{"compound": "MgZn3Te4", "space_group": "P-43m", "method": "GGA-PBEsol", "ΔE_f [eV/atom]": -0.49}